ordered AlTe₀.₅Se₀.₅, two-dimensional structure
functional: r2SCAN+D3(BJ)
remark: doubtful
E_vac − E_CBM: 3.57 eV